Simulation summary

Task: estimate the DD-PBE0 on HSE06 geometries result for C on O's site in α-Al2O3 (R-3c) (charge 0, spin 1, about C2 symmetry, nucleus: Al with 5 O at 1.86 to 1.99 Å and 1 C at 1.94 Å, 1.94 Å from the atom with the most spin, mean of 2 alike) (remark: the isotropic part lacks core polarization).
Answer: a_iso(²⁷Al) 3.13 MHz and b(²⁷Al) = (A∥ − A_iso)/2 3.58 MHz

Q: What does r2SCAN on HSE06 geometries give for substitutional Si on the N site in w-aluminum nitride (charge +1, spin 1, about Cs symmetry, nucleus: Al with 4 N at 1.86 to 2.27 Å and 1 Si at 2.41 Å, 2.41 Å from the atom with the most spin) (remark: the isotropic part lacks core polarization)?
A: The a_iso(²⁷Al) is -4.72 MHz and the b(²⁷Al) = (A∥ − A_iso)/2 is 6.77 MHz.